DFT results

1. GaAs (dopant: Zn, doping level: 2×10¹³/cm³, strain: +0.315%): VASP (PBEsol) (remark: the next with an even envelope) energy separation to the next level 10.3 meV
2. Tl2Ti2O7 in Fd-3m: r²SCAN cell volume per atom 12 Å³/atom